Calculations on NiCo4Ge2 (R-3m) (-1.5% biaxial strain in the (0001) plane) with HISS yield a magnetic moment per atom of 1.02 Bohr magnetons per atom.